Computed values

formula & case & functional & remark & isotropic ¹⁷⁷Hf hyperfine coupling a [MHz] & axial ¹⁷⁷Hf hyperfine coupling b (A∥ = a + 2b) [MHz] \\
\hline
m-HfO$_{2}$ & defect pair of a substitutional Ta impurity at the Hf site and a substitutional C impurity at the O site, charge +2, spin 1/2, on the O site with 3 Hf at a mean 2.08 Å, about C1 symmetry, nucleus: Hf with 7 O at 2.03 to 2.24 Å, 3.11 Å from the atom with the most spin & HSE & hardly checked against measurements for such a metal; the isotropic part lacks core polarization & 27.5 & 1.93 \\